Calculated properties

La₂Te₂S (#62)
functional: the Wannier-Mott model (on r²SCAN's masses and permittivity)
remark: by the Wannier-Mott model
calculated electron–hole binding energy counted in the optical gap E_opt: 0.05 eV